Simulation summary

compound	space group	system	functional	remark	result	experiment
lithium nickel rhodium oxide (Li2Ni3RhO8)	C2/m	-	r²SCAN+U	-	bulk modulus K 133 GPa	-
Cu2BeGeSe4	I-4	-	r2SCAN	-	volume per atom 20.2 A^3/atom	-
manganese palladium hydride (MnPd5H4)	Cmmm	-	HSE06	-	computed energy gap 0.00 eV	-
gupeiite (triiron silicide)	-	-	r2SCAN	-	bulk modulus K 175 GPa	-
KNaLaNbO5	P4/nmm	-	r2SCAN	-	mass per unit volume 4.47 g cm⁻³; E_compound − E_competing phases -23 meV/atom; E_coh 5.87 eV per atom	-
barium palladium silicide (Ba2Pd3Si5)	Ibam	-	r2SCAN	-	computed energy gap 0.00 eV	-
Mn2Fe3W(PO4)6	R3	-	r²SCAN+U	-	mass per unit volume 3.81 g cm⁻³; E_compound − E_competing phases 15 meV/atom	-
Th-Pd-Cd compound Th4Pd15Cd	P4/mmm	-	r2SCAN	-	volume per atom 18.0 A^3/atom	-
NdCI	C2/m	-	vdW-DF-cx	-	E_form -0.90 eV per atom	-
SiSb	P-6m2	-	HSE06	-	computed Eg^dir 2.23 eV	-
VB2O4	C2/c	start: r²SCAN	G0W0 from r²SCAN	-	r2SCAN+G0W0 band gap 4.62 eV; smallest direct QP gap between same-spin bands from single-shot GW on r2SCAN 4.64 eV; CBM spin splitting (G0W0, r²SCAN starting point) 0.00 eV; spin splitting ΔE_VBM (G₀W₀/r²SCAN) 0.00 eV	-
RbBS3	P21/c	-	diffusion Monte Carlo on cohesion (with LDA's fixed nodes)	-	diffusion Monte Carlo cohesive energy 3.99 eV per atom	-
Ba2(O2)F2	C2/m	-	AFQMC on cohesion (with the RPA's size correction)	-	AFQMC cohesive energy 4.96 eV per atom; proportion of the cohesion energy arising from correlation effects 36 %	-
thulium cobalt chloride (TmCoCl)	P-3m1	-	r²SCAN+rVV10	-	mass per unit volume 6.91 g cm⁻³; E_compound − E_competing phases -33 meV/atom; DOS(EF) 0.20 per eV per atom	-
SrICl	Pnma	-	r²SCAN+rVV10	-	E_form -2.40 eV per atom	-
sodium gallate (NaGaO2)	Pna21	-	r2SCAN	-	E_form -2.06 eV per atom	-
ilmenite-type CuVO3	R-3	(10-11) facet	r2SCAN	-	γ_surf 0.78 J/m^2	-
InGeSe3	R-3	-	G0W0 with the Wannier-Mott model (from r²SCAN)	estimated for the indirect exciton, with the direct one at 1.93 eV, and with the binding by the Wannier-Mott model	computed G0W0+BSE optical gap 1.56 eV	-
platinum tin silicide (PtSnSi)	R-3m	-	r²SCAN+rVV10	-	shear elastic modulus 27 GPa; Young's modulus E 73 GPa	-
thulium rhodium oxide (Tm3RhO6)	R-3	-	HSE06	4f levels left out	computed Eg^dir 3.88 eV	-
Ta-Mn-Fe compound Ta2MnFe3	P63/mmc	-	r2SCAN	-	E_form -0.08 eV per atom	-
palladium tin silicide (Pd4SnSi)	Pnma	-	r²SCAN+rVV10	-	shear elastic modulus 49 GPa; Young's modulus E 133 GPa	-
Sr2Bi	I4/mmm	(110) surface	r²SCAN+rVV10	perhaps lowered by a distortion	γ_surf 0.54 J/m^2	-
bismuth molybdenum oxide (Bi2MoO6)	Cmce	-	r2SCAN	-	net spin moment 0.00 μB per atom	-
Ge4Te3S	Pc	-	G0W0 with spin-orbit coupling	-	computed energy gap 0.87 eV	-
titanium vanadium oxide (TiV2O4)	Cmmm	start: HSE06	DFT (HSE06)	-	energy gap Eg of the HSE06 starting point for one-shot GW 1.56 eV	-
wurtzite CdTe	P63mc	-	HSE06+D3	-	E_form -0.47 eV per atom	CdTe (zincblende, F-43m): formation enthalpy = -22.1 kcal/mol
yttria (Y2O3)	R-3c	-	r2SCAN	-	mass per unit volume 5.15 g cm⁻³; E_compound − E_competing phases 50 meV/atom; E_coh 7.17 eV per atom	Y2O3 (bcc, Ia-3): density = 5.03 g/cm³; Y2O3 (cubic, Ia-3): cohesive energy = 7.2726 eV per atom (0 K)
manganese fluorosilicate (MnSiF6)	R-3	-	derived from the RPA on the spins' coupling (on r²SCAN+U's orbitals)	too small to rank the orders	RPA energy of the ferromagnetic state relative to the most stable antiparallel order 0.3 meV per magnetic atom	-
C15 YRh2	-	-	r2SCAN	-	net spin moment 0.00 μB per atom	-
tantalum gallium carbide (Ta4GaC3)	P63/mmc	-	r2SCAN	-	E_form -0.66 eV per atom	-
scandium titanium nitride (ScTi4N5)	Immm	substrate: TiN(001)	r2SCAN	-	strain ε at the optimal simple lattice match with TiN(001) 11.6 %; smallest commensurate supercell area on TiN(001) with strain ≤ 2% 45 Å²	-